First-principles data

BaMgB2O5 [C2], (100) biaxial strain, ε = -0.5% by HSE06 hybrid DFT -> cell parameter a 6.394 Å, b-axis lattice constant 9.177 Å, c-axis length 4.089 Å, theoretical density 3.675 g/cm3, avg. NN distance r<sub>NN</sub> 1.577 Å, shortest Ba–neighbor distance in the first coordination shell 2.709 Å
Sn<sub>2</sub>Si<sub>7</sub>C [R3m] by r2SCAN meta-GGA -> cell parameter a 3.866 Å, c-axis length 47.79 Å, theoretical density 3.592 g/cm3, avg. NN distance r<sub>NN</sub> 2.273 Å, shortest Si–neighbor distance in the first coordination shell 1.899 Å, longest center-to-vertex distance in the Si coordination polyhedron 2.619 Å